DFT results

Task: estimate the r²SCAN result for Zr substituting for Sc (site 2 of 2) in Sc6GeSe2S3 in C2/m (1 in 18).
Answer: density of states within about 0.4 eV of the Fermi level 0.437 states/eV per atom

Q: What does HSE06 give for Zr2AlFe7Au2 in P21 (middle pair)?
A: The density of states within about 0.4 eV of the Fermi level is 0.414 states/eV per atom, the spin polarisation near the Fermi level is -21.11 %, the net spin moment of the cell is 36.09 μB and the largest spin moment on one atom is 3.052 μB.